1. In-doped antipolar orthorhombic Pbca HfO<sub>2</sub> with 6.25% In on the cation sites and 1.56% charge-compensating O vacancies on the O sites, +2% biaxial strain relative to the polar phase's (111) plane, lowest-energy orientation for this phase, one Hf<sub>30</sub>In<sub>2</sub>O<sub>63</sub> SQS cell: HSE06 on r²SCAN+rVV10 geometries (remark: not checked against measurements) energy relative to the polar Pca21 film -4.7 meV per formula unit
2. Mg-doped antipolar orthorhombic Pbca Hf<sub>0.5</sub>Zr<sub>0.5</sub>O<sub>2</sub> with 3.12% Mg on the cation sites and 1.56% charge-compensating O vacancies on the O sites, +1% biaxial strain relative to the polar phase's (001) plane, lowest-energy orientation for this phase, one Zr<sub>16</sub>Hf<sub>15</sub>MgO<sub>63</sub> SQS cell: HSE06 on r²SCAN+rVV10 geometries (remark: not checked against measurements) energy relative to the polar Pca21 film -9.0 meV per formula unit
3. monoclinic P21/c Hf<sub>0.5</sub>Zr<sub>0.5</sub>O<sub>2</sub> with 6.25% cation-site Ca doping and 3.12% of O sites vacant for charge compensation, +2% biaxial strain relative to the polar phase's (001) plane, lowest-energy orientation for this phase, one Hf<sub>15</sub>Zr<sub>15</sub>Ca<sub>2</sub>O<sub>62</sub> SQS cell: LDA (remark: not checked against measurements) energy relative to the polar Pca21 film -58.5 meV per formula unit
4. polar orthorhombic (Pca21) HfO2 with Y on 6.25% of the cation sites and compensating vacancies on 1.56% of the O sites, clamped to the polar phase's (001) plane at +3% biaxial strain, in its own lowest orientation, one quasi-random Hf30Y2O63 cell: PBEsol (remark: not checked against measurements) energy relative to the polar Pca21 film -24.9 meV per formula unit
5. o-Hf<sub>0.5</sub>Zr<sub>0.5</sub>O<sub>2</sub> (Pca2₁, polar), -2% biaxial strain relative to the polar phase's (101) plane, lowest-energy orientation for this phase, one Hf<sub>16</sub>Zr<sub>16</sub>O<sub>64</sub> SQS cell: PBEsol (remark: not checked against measurements) energy relative to the polar Pca21 film 0.0 meV per formula unit
6. m-phase HfO<sub>2</sub> (P21/c) containing yttrium at 6.25% and tantalum at 6.25% of all cations, +2% biaxial strain relative to the polar phase's (001) plane, lowest-energy orientation for this phase, one Hf<sub>28</sub>Y<sub>2</sub>Ta<sub>2</sub>O<sub>64</sub> SQS cell: r2SCAN (remark: not checked against measurements) energy relative to the polar Pca21 film -86.2 meV per formula unit
7. tetragonal (P42/nmc) HfO2 with Ba on 6.25% of the cation sites and compensating vacancies on 3.12% of the O sites, clamped to the polar phase's (001) plane at 0% biaxial strain, in its own lowest orientation, one quasi-random Hf30Ba2O62 cell: r2SCAN (remark: the same calculation in r2SCAN+rVV10 missed its lab check; the tetragonal cell is distorted, and is tetragonal only on average) energy relative to the polar Pca21 film 21.0 meV per formula unit
8. P42/nmc tetragonal Hf<sub>0.5</sub>Zr<sub>0.5</sub>O<sub>2</sub>, Sr on 3.12% of cation sites, compensating O vacancies on 1.56% of O sites, 0% biaxial strain relative to the polar phase's (001) plane, lowest-energy orientation for this phase, one Zr<sub>16</sub>Hf<sub>15</sub>SrO<sub>63</sub> SQS cell: HSE06 on r²SCAN+rVV10 geometries (remark: the same calculation in r2SCAN+rVV10 missed its lab check; the tetragonal cell is distorted, and is tetragonal only on average) energy relative to the polar Pca21 film 35.6 meV per formula unit